formula; symmetry; case; method; remark; result
B4 zinc monoxide; -; nearest-neighbor H_i–Sn_Zn pair, net magnetization 1 μB (q = +2), 0 μB (q = +1); hybrid DFT (HSE06); "one charge is never the lowest (negative U); the pair isn't bound at some charges"; "transition level above valence band (+2/+1) 0.91 eV; transition level below conduction band (+2/+1) 1.63 eV"
gallium zinc oxide (amorphous, 1 Ga per 1 Zn); -; Ga atom (bonded to 4 O at 1.82 to 1.90 Å) (the lower in coupling of 2 such), pristine, quenched model 7; LAK on r2SCAN geometries; "such values missed their lab check; a learned potential made the glass"; quadrupole coupling C_Q of ⁷¹Ga 21.8 MHz
the aqueous cleavage of the Si-H bond of Si(OSiH3)2(SiH3)-H (a cluster model of silicon's native oxide) by NH2O⁻; -; 3 further explicit waters, etchant at 1 mol/L, an alternative to the lowest path found, associative path; ωB97M-V/SMD//B3LYP-D4; "this method missed its lab check; rough, as a constrained structure stands in for a saddle"; Gibbs energy barrier at 25 °C (largest rise from the reactants or any minimum reached first) 53.9 kJ/mol
added Be atom in a-ZrB2; -; geometry-optimized from the largest cavities, site average; DFT (r2SCAN); "not checked against measurements; a learned potential made the glass"; solution energy (against bulk Be) -0.27 eV
bare WC(0001), ending in W; -; ordered monolayer of the carboxylic acid C9H18O2 (R-COOH → RCOO* + ½ H2, R = octyl), surface density 5.47 molecules per nm², 2 in each cell; rev-vdW-DF2; "this kind of calculation missed its lab check; such changes were mostly too negative"; change in work function on coating -2.04 eV
gas-phase ion-pair formation e⁻ + Si(NMe2)3(OH) → Si(NMe2)2(OH)⁻ + NMe2⁺ (rearranged) + e⁻; -; -; r2SCAN-D4//ωB97X-D3(BJ); not checked against measurements; thermochemical threshold energy at 0 K 8.94 eV
β-Ga2O3; C2/m; C on O's site next to Zn on Ga's site, charge 0, spin 1/2, on the Ga site with 4 O at a mean 1.84 Å and the O site with 3 Ga at a mean 1.87 Å, about C1 symmetry; DD-PBE0 on HSE06 geometries; -; "net spin on all the C atoms 0.66 electrons; net spin on all the Ga atoms 0.04 electrons; net spin on all the O atoms 0.20 electrons; net spin on all the Zn atoms 0.10 electrons"
H2O* → OH* + H* on Rh(111) precovered with 3.0 CH2CHCH2/nm²; -; periodic surface cell of 1.01 square nanometres; harmonic transition-state theory on RPBE//rev-vdW-DF2; -; "log10 of the forward rate constant in s⁻¹ (200 °C) 1.2; log10 of the forward rate constant in s⁻¹ (300 °C) 3.0; log10 of the forward rate constant in s⁻¹ (400 °C) 4.2; log10 of the backward rate constant in s⁻¹ (300 °C, per site at unit coverages) 7.7; log10 of the reaction probability per collision from the gas (300 °C, if the layer doesn't block it) -11.9"